Computed values

Compound & Space group & Method & Hole mass (harmonic mean over directions) [m_e] \\
\hline
InGa5Al2Se8 & P3m1 & PBE+D3(BJ) & 0.280 \\
MoSe$_3$TeW & P3m1, No. 156 & DFT (LDA) & 1.137 \\